Formula	Symmetry	Case	Theory	Remark	Result
Cr monomer at an A step (square microfacet) on Au(111)	-	-	transition-state theory on PBEsol with r2SCAN+rVV10's prefactor	the same calculation in r2SCAN+rVV10 missed its lab check on barriers; only a scale, as the barrier is under 3 kT	on-terrace surface-diffusion hopping rate per path at 100 °C 8.9e+10 s⁻¹; on-terrace surface-diffusion hopping rate per path at 250 °C 1.9e+11 s⁻¹; on-terrace surface-diffusion hopping rate per path at 400 °C 2.8e+11 s⁻¹
rhombohedral LaAlO3	R-3c	Mg on Al's site next to interstitial H, charge -2, atom: Al with 6 O at 1.83 to 1.93 Å, 2.8 Å from the defect	HSE06 ΔSCF on r2SCAN geometries	such values missed their lab check, which had only other elements	E_B(Al 2p) − E_B(Al 2p, perfect crystal) -0.40 eV